When Cs3KH4O4 (P1, triclinic) is calculated with GGA-PBEsol (remark: doubtful: it relaxed to a cell whose proportions differ from the given one's by over 8%), the direction-averaged hole mass mh (harmonic mean) is 2.200 m_0, the shear modulus (VRH average) is 11.17 GPa, the E_VRH is 28.97 GPa, the ω_max(Γ) of the simulation cell is 3326 cm^-1, the KHO–CsHO mixing energy (Cmc21 endmembers as reference) is 13.78 meV per atom and the isotropic Poisson ratio (VRH) is 0.297.
When Ca2CdWO6 (R3) is calculated with SCAN+rVV10 (remark: doubtful), the direction-averaged hole mass mh (harmonic mean) is 1.950 m_0.
We ran r²SCAN on RbLaAu2Br6 (R3, rhombohedral) (remark: doubtful) and found that its direction-averaged hole mass mh (harmonic mean) is 0.872 m_0.
When La2SSeH2 (P-3m1, trigonal) is calculated with GGA-PBEsol, the direction-averaged hole mass mh (harmonic mean) is 0.856 m_0, the shear modulus (VRH average) is 55.32 GPa, the E_VRH is 135.7 GPa, the elastic stiffness c11 is 164.9 GPa and the elastic stiffness c12 is 47.09 GPa.